HgZnTe2 in P-4m2, No. 115 by PBEsol → formation energy per atom -0.27 eV/atom
SnPtS4 in C2/m, No. 12 by optB88-vdW → formation energy per atom -0.56 eV/atom